Simulation summary

Crystal  Symmetry  Case  Functional  Result
La₂Pd₂PBiO₂  No. 99  at a pressure of 5 GPa  r2SCAN  mean density of states in a window of roughly ±0.2 eV centred on E_F 0.424 states/eV per atom
Ni₃Sn  No. 139  (110) biaxial strain, ε = -2%  WC  mean density of states in a window of roughly ±0.2 eV centred on E_F 0.640 states/eV per atom; average v_F 4.083 10⁵ m/s
SrCoRuGe2  I-4m2  -  r2SCAN+rVV10  mean atomic volume 18.1 Å3/atom
Gd₂YAg₂Al  No. 107  -  r2SCAN  mean atomic volume 24.1 Å3/atom